r2SCAN+D3(BJ) gives a neutral germanium vacancy (V_Ge) in GeO₆Si₂ (C2) (36-atom cell) a M_tot per cell of 4 Bohr magnetons and a largest single-site spin moment (m_max) of 0.691 Bohr magnetons.
LDA gives antimony on the selenium site (Sb_Se) (site 2 of 4) in Cd₃Hg₃S₂Se₄ (P3m1) (8.33% Sb) (remark: doubtful: the moment doesn't fit the electron count, so bands are partly filled on this k-mesh) a M_tot per cell of 0.535 Bohr magnetons and a largest single-site spin moment (m_max) of 0.173 Bohr magnetons.
PBE+D3 predicts that C substituting for N (next to 4 Ge) in Ge5SiN8 (R-3m) (1 in 16) (remark: doubtful) has a M_tot per cell of 0.115 Bohr magnetons and a largest single-site spin moment (m_max) of 0.020 Bohr magnetons.
rev-vdW-DF2 predicts that indium on the molybdenum site (In_Mo) in MoTe₄W (P6̄m2) (1 in 4) (remark: doubtful) has a M_tot per cell of 0.127 Bohr magnetons and a largest single-site spin moment (m_max) of 0.069 Bohr magnetons.
WC predicts that a neutral nitrogen vacancy (V_N) (site 4 of 6) in Al₂Ga₃InN₆ (P3m1) (36-atom cell) (remark: doubtful) has a M_tot per cell of 0.125 Bohr magnetons and a largest single-site spin moment (m_max) of 0.025 Bohr magnetons.
PBE+D3 predicts that bismuth on the magnesium site (Bi_Mg) (site 2 of 2) in CdMg₂S₆Zn₃ (P3m1) (1 in 6) (remark: doubtful) has a M_tot per cell of 0.333 Bohr magnetons and a largest single-site spin moment (m_max) of 0.172 Bohr magnetons.
r2SCAN gives Sn substituting for V in Na3VO4 (I-42m) (1 in 4) a M_tot per cell of 0.999 Bohr magnetons and a largest single-site spin moment (m_max) of 0.201 Bohr magnetons.
PBEsol predicts that Ni substituting for Mn in rutile MnF2 (P42/mnm) (1 in 8) has a M_tot per cell of 3 Bohr magnetons and a largest single-site spin moment (m_max) of 4.415 Bohr magnetons.
r2SCAN predicts that a neutral nickel vacancy (V_Ni) in a sheet of Ga₂NiS₄ (28-atom cell) has a M_tot per cell of 4 Bohr magnetons and a largest single-site spin moment (m_max) of 1.100 Bohr magnetons.
LDA gives a neutral aluminum vacancy (V_Al) in zincblende AlP (54-atom cell) (remark: doubtful: the moment doesn't fit the electron count, so bands are partly filled on this k-mesh) a M_tot per cell of 1.25 Bohr magnetons and a largest single-site spin moment (m_max) of 0.211 Bohr magnetons.
PBE gives a neutral sodium vacancy (V_Na) in Cl₃K₂Na (P3̄m1) (under -1.2% of biaxial strain in the (0001) plane ({111} on the underlying cubic axes), 24-atom cell) a M_tot per cell of 0.999 Bohr magnetons and a largest single-site spin moment (m_max) of 0.110 Bohr magnetons.
LDA gives a neutral bismuth vacancy (V_Bi) (site 6 of 6) in Bi₃Se₂Te (P3m1) (36-atom cell) (remark: doubtful) a M_tot per cell of 0.000 Bohr magnetons and a largest single-site spin moment (m_max) of 0.000 Bohr magnetons.
PBE+D3(BJ) predicts that As substituting for S (site 2 of 4) in HfSn3S8 (P2/m) (12.5% As) (remark: doubtful) has a M_tot per cell of 0.117 Bohr magnetons and a largest single-site spin moment (m_max) of 0.034 Bohr magnetons.
r2SCAN gives arsenic on the sulfur site (As_S) (site 1 of 2) in a sheet of Hf₃S₅Se (20% As) (remark: doubtful) a M_tot per cell of 0.360 Bohr magnetons and a largest single-site spin moment (m_max) of 0.101 Bohr magnetons.
PBE gives cadmium on the lithium site (Cd_Li) in ClLi (Immm) (under +1.5% of biaxial strain in the (110) plane, 1 in 27) a M_tot per cell of 1 Bohr magnetons and a largest single-site spin moment (m_max) of 0.788 Bohr magnetons.
PBE predicts that a neutral tin vacancy (V_Sn) (site 2 of 2) in O₈PbSn₃ (Cmmm) (24-atom cell) has a M_tot per cell of 4 Bohr magnetons and a largest single-site spin moment (m_max) of 0.647 Bohr magnetons.
r2SCAN predicts that a neutral fluorine vacancy (V_F) in ClF₂La₂Sb (P4mm) (24-atom cell) has a M_tot per cell of 1 Bohr magnetons and a largest single-site spin moment (m_max) of 0.060 Bohr magnetons.
PBE gives a neutral aluminum vacancy (V_Al) in AlO₃Sc (R3c) (40-atom cell) a M_tot per cell of 2.999 Bohr magnetons and a largest single-site spin moment (m_max) of 0.383 Bohr magnetons.
r2SCAN predicts that nitrogen on the oxygen site (N_O) (site 2 of 4) in ClINiO₈ (R3) (1 in 24) has a M_tot per cell of 7 Bohr magnetons and a largest single-site spin moment (m_max) of 1.664 Bohr magnetons.
PBEsol gives oxygen on the fluorine site (O_F) in cubic perovskite CdCsF₃ (Pm3̄m) (4.17% O) a M_tot per cell of 1 Bohr magnetons and a largest single-site spin moment (m_max) of 0.765 Bohr magnetons.
r2SCAN gives indium on the calcium site (In_Ca) in Ca₂F₆Sr (I4/mmm) (25% In) a M_tot per cell of 0.965 Bohr magnetons.
PBEsol+D3(BJ) predicts that a neutral cadmium vacancy (V_Cd) in CdO₂Zn (P3m1) (36-atom cell) (remark: doubtful: the moment doesn't fit the electron count, so bands are partly filled on this k-mesh) has a M_tot per cell of 1.867 Bohr magnetons and a largest single-site spin moment (m_max) of 0.255 Bohr magnetons.
PBEsol predicts that mercury on the aluminum site (Hg_Al) in 2H delafossite AgAlO₂ (under +1% of biaxial strain in the (0001) plane, 25% Hg) (remark: doubtful: the moment doesn't fit the electron count, so bands are partly filled on this k-mesh) has a M_tot per cell of 0.580 Bohr magnetons and a largest single-site spin moment (m_max) of 0.204 Bohr magnetons.
PBE predicts that S substituting for Br in SrHBr (P4/nmm) (1 in 16) has a M_tot per cell of 1 Bohr magnetons and a largest single-site spin moment (m_max) of 0.522 Bohr magnetons.